α-In2Se3-like monolayer Ga2Se3, at +4% biaxial strain, in a form with sixfold metals and the middle anion centred (AbCaB), on the polar form's lattice by r²SCAN+rVV10 (remark: not checked against measurements) -> total energy referenced to the polar state 642.71 meV per 5-atom cell
1L α-In2Se3, at +4% biaxial strain, in a form with sixfold metals and the middle anion centred (AbCaB), on the polar form's lattice by DFT-r2SCAN (remark: not checked against measurements) -> total energy referenced to the polar state 321.29 meV per 5-atom cell